First-principles data

We ran PBEsol+DMFT on HgRhF6 (space group R-3) and found that its largest lasting moment of a d shell in the paramagnet is 0.909 μB and its largest instantaneous moment of a d shell is 1.344 μB. We ran PBEsol+DMFT on V₄N₃ (space group I4/mmm) and found that its largest lasting moment of a d shell in the paramagnet is 0.318 μB, its largest instantaneous moment of a d shell is 1.800 μB and its mass enhancement of the quasiparticles is 1.407. We ran PBEsol+DMFT on LaIrCo₂ (space group C2/m) and found that its largest lasting moment of a d shell in the paramagnet is 0.762 μB, its largest instantaneous moment of a d shell is 1.592 μB and its mass enhancement of the quasiparticles is 2.097. We ran PBEsol+DMFT on ZrNb₂Pt (space group P4₂/mmc) and found that its largest lasting moment of a d shell in the paramagnet is 0.134 μB, its largest instantaneous moment of a d shell is 1.746 μB and its mass enhancement of the quasiparticles is 1.089. We ran PBEsol+DMFT on LaRhGe₃ (space group Fmm2) and found that its largest lasting moment of a d shell in the paramagnet is 0.045 μB, its largest instantaneous moment of a d shell is 1.171 μB and its mass enhancement of the quasiparticles is 1.022. When Mg₂NiN₂ (space group C2/m) is calculated with PBEsol+DMFT, the largest lasting moment of a d shell in the paramagnet is 0.066 μB, the largest instantaneous moment of a d shell is 1.053 μB and the mass enhancement of the quasiparticles is 1.259. We ran PBEsol+DMFT on CsCl-type CoSi (space group Pm-3m) and found that its largest lasting moment of a d shell in the paramagnet is 0.269 μB, its largest instantaneous moment of a d shell is 1.315 μB and its mass enhancement of the quasiparticles is 1.454. When Mn₂RhB₂ (space group Cmmm) is calculated with PBEsol+DMFT, the largest lasting moment of a d shell in the paramagnet is 2.368 μB and the largest instantaneous moment of a d shell is 2.884 μB. When Sc2TiAuC (space group P4/mmm) (at 4 GPa) is calculated with PBEsol+DMFT, the largest lasting moment of a d shell in the paramagnet is 0.160 μB, the largest instantaneous moment of a d shell is 1.558 μB and the mass enhancement of the quasiparticles is 1.077. We ran PBEsol+DMFT on BaCo₂F₆ (space group P-31m) and found that its largest lasting moment of a d shell in the paramagnet is 2.931 μB and its largest instantaneous moment of a d shell is 2.942 μB. When Mo2AlC MAX phase (space group P63/mmc) is calculated with PBEsol+DMFT, the largest lasting moment of a d shell in the paramagnet is 0.074 μB, the largest instantaneous moment of a d shell is 1.744 μB and the mass enhancement of the quasiparticles is 1.105. When spinel Ni₂GeO₄ (+2% biaxial strain in the (001) plane, other dimensions held) is calculated with PBEsol+DMFT, the largest lasting moment of a d shell in the paramagnet is 1.883 μB and the largest instantaneous moment of a d shell is 1.914 μB.